r2SCAN gives a neutral Si-on-Pt antisite (site 4 of 4) in TiPt4Pd3Si8 [Pm] (32-atom cell) a density of states within about 0.4 eV of the Fermi energy of 0.358 states/eV per atom.